When the (110) face of BeCoNiGe (F4̄3m) (thickness t = 7.7 Å) is calculated with PBE (remark: doubtful: it includes the strain energy of another functional's geometry), the surface energy is 1.26 J/m².

Experimentally, ZrO2 (amorphous) has a mean surface energy of 0.7 J/m² (surface enthalpy, derived from experimental data). When the (001) face of anatase-type zirconium dioxide (I4₁/amd) (thickness t = 13.5 Å) is calculated with rigid-ion Morse (force field), the surface energy is 1.69 J/m².

When the (112̄0) face of ordered Cd₀.₄Zn₀.₆S₀.₈Se₀.₂ (R3m) (thickness t = 4.0 Å) is calculated with LDA (remark: doubtful: it includes the strain energy of another functional's geometry), the surface energy is 0.45 J/m².

We ran LDA on the (111) surface of NaTl-type LiZn (Fd-3m) (10.5 Å film) (remark: doubtful: it includes the strain energy of another functional's geometry) and found that its surface energy is 1.64 J/m².

We ran r2SCAN+rVV10 on the (001) face of ε-FeSi-type nickel monosilicide (thickness t = 4.5 Å) (remark: doubtful: it includes the strain energy of another functional's geometry) and found that its surface energy is 1.29 J/m².

When the (100) surface of Fe2SeTe (Pmmn) (3.9 Å film) is calculated with PBEsol, the surface energy is 0.34 J/m².

We ran PBEsol on the (100) surface of YSc2InN4 (I-4m2) (11.6 Å film) and found that its surface energy is 1.06 J/m².

When the (010) face of orthorhombic tin monosulfide (Pnma) (thickness t = 6.0 Å) is calculated with revPBE (remark: doubtful: it includes the strain energy of another functional's geometry), the surface energy is 0.29 J/m².

We ran PET-OMat-S (machine-learned potential) on the (101̄0) face of dimolybdenum nitride (P6₃/mmc) (thickness t = 7.5 Å) and found that its surface energy is 2.42 J/m².

When the (001) face of magnesium tantalate (P4₂/mnm) (thickness t = 9.2 Å) is calculated with PBE (remark: doubtful: it includes the strain energy of another functional's geometry), the surface energy is 1.86 J/m².

We ran PBEsol on the (0001) face of Mg₂Pt₃O₈ (R3̄m) (thickness t = 4.8 Å) and found that its surface energy is 0.81 J/m².

We ran PBEsol on the (110) face of YInN₂ (P4/mmm) (thickness t = 4.8 Å) and found that its surface energy is 0.91 J/m².

When the (100) surface of LaBC (I4mm) (9.9 Å film) is calculated with LDA+SOC, the surface energy is 0.80 J/m².

When the (001) face of tetragonal lanthanum dicarbide (thickness t = 13.1 Å) is calculated with PET-OMat-S (machine-learned potential), the surface energy is 0.90 J/m².

We ran PBE on the (112̄0) face of ordered Sc₀.₂₅In₀.₂₅Al₀.₅N (R3̄m) (thickness t = 7.7 Å) and found that its surface energy is 2.17 J/m².

When the (100) face of ordered RuP₀.₅Sb₀.₅ (Pmn2₁) (thickness t = 9.4 Å) is calculated with PBE, the surface energy is 1.15 J/m².